{"formula": "Ba2ZnAs2", "sg": "Ibam", "xc": "DFT (r2SCAN)", "bulk modulus [GPa]": 41}